| Crystal | Symmetry | System | Method | Remark | Result |
|---|---|---|---|---|---|
| orthorhombic rhodium monosilicide | Pnma | aluminum diffusing by the vacancy mechanism, on Si's site, paired with a vacancy of Si, axes b < a < c | optB86b-vdW on r²SCAN geometries | not checked against measurements; activation energies built on it missed their lab check | migration barrier Em (∥ [010]) 0.89 eV; upper bound on the barrier to 3D long-range migration, Em 1.76 eV; highest transition-state energy among the impurity hops, referenced to the ground-state impurity–vacancy complex 0.81 eV |
| hexagonal hafnium diboride | P6/mmm | iron diffusing by the vacancy mechanism, on Hf's site, paired with a vacancy of Hf | r²SCAN | not checked against measurements; an upper bound; activation energies built on it missed their lab check | activation energy for migration within the (001) plane 5.07 eV; highest transition-state energy among the impurity hops, referenced to the ground-state impurity–vacancy complex 2.09 eV |
| tetragonal tungsten silicide | I4/mmm | cadmium diffusing interstitially | RPBE on r²SCAN geometries | not checked against measurements; a lower, disordered structure isn't counted | activation energy for migration within the (001) plane 1.12 eV; upper bound on the barrier to 3D long-range migration, Em 3.25 eV |
| trigonal tantalum heminitride | P-31m | platinum diffusing by the vacancy mechanism, on Ta's site, paired with a vacancy of Ta | RPBE on r²SCAN geometries | not checked against measurements; activation energies built on it missed their lab check | migration barrier Em (∥ [001]) 3.40 eV; upper bound on the barrier to 3D long-range migration, Em 3.61 eV; highest transition-state energy among the impurity hops, referenced to the ground-state impurity–vacancy complex 1.67 eV |
| WC | P-6m2 | Re migration by the interstitial mechanism | optB86b-vdW on r²SCAN geometries | not checked against measurements | activation energy for migration within the (001) plane 1.76 eV; upper bound on the barrier to 3D long-range migration, Em 3.97 eV; dissolution energy of Re at the rate-limiting saddle point (reference: bulk rhenium) 13.11 eV |
| bixbyite yttrium(III) oxide | - | cobalt diffusing interstitially, path: the lowest for long-range travel, charge +1 | HSE06 | not checked against measurements | migration barrier 1.18 eV; ΔVm (> 0 if the migration barrier rises under compression) 3.1 Å^3 |
| cubic nickel disilicide | Fm-3m | sodium diffusing interstitially | PBEsol on r²SCAN geometries | not checked against measurements | activation energy for migration in three dimensions 2.14 eV; dissolution energy of Na at the rate-limiting saddle point (reference: bulk sodium) 5.38 eV |
| TiSi2 | Cmcm | Co migration by the vacancy mechanism, on Si's site, paired with a vacancy of Si, axes a < c < b | PBEsol on r²SCAN geometries | not checked against measurements; activation energies built on it missed their lab check | activation energy for migration within the (010) plane 1.26 eV; upper bound on the barrier to 3D long-range migration, Em 2.53 eV; highest transition-state energy among the impurity hops, referenced to the ground-state impurity–vacancy complex 1.26 eV |